Calculated properties

With r²SCAN, we obtain for N segregated at the Σ5 (310)[001] symmetric tilt grain boundary in bcc Mo (solute coverage of one atom per 0.78 nm²) (remark: this method missed its lab check) a segregation energy from an interstitial site in bulk Mo (negative if bound) (most stable site) of -1.88 eV.